Simulation summary

rev-vdW-DF2 run on reaction Ni(Me-amd)* + H* → Ni* + HMe-amd* on Ni(111), HMe-amd: N,N'-dimethylacetamidine, Me-amd: N,N'-dimethylacetamidinate finished: Ni-N distance in the transition state (breaking bond) = 3.16 Å, N-H distance in the transition state (forming bond) = 1.40 Å, magnitude of the transition state's imaginary frequency (rigid slab) = 1137 cm-1, net Bader charge on the adsorbate in the transition state = -0.24 e, zero-point correction to the forward barrier = -0.08 eV
rev-vdW-DF2 run on reaction Ni(CH3NC(CH3)NCH2)(Me-amd)* → Ni(Me-amd)* + CH3NC(CH3)NCH2* on Ni-terminated δ-Ni2Si(100) (axes b < a < c), Me-amd: N,N'-dimethylacetamidinate finished: Ni-N distance in the transition state (breaking bond) = 2.52 Å, magnitude of the transition state's imaginary frequency (rigid slab) = 65 cm-1, net Bader charge on the adsorbate in the transition state = -0.59 e, zero-point correction to the forward barrier = -0.02 eV
rev-vdW-DF2 run on reaction Ni(CH3CH(CH3)NC(CH2)NCH(CH3)CH3)(iPr-amd)* → Ni(iPr-amd)* + CH3CH(CH3)NC(CH2)NCH(CH3)CH3* on Si-terminated NiSi2(111), iPr-amd: N,N'-diisopropylacetamidinate (remark: close to its periodic image, so may depend on the cell's size) finished: Ni-N distance in the transition state (breaking bond) = 2.42 Å, magnitude of the transition state's imaginary frequency (rigid slab) = 93 cm-1, net Bader charge on the adsorbate in the transition state = -2.15 e, zero-point correction to the forward barrier = -0.01 eV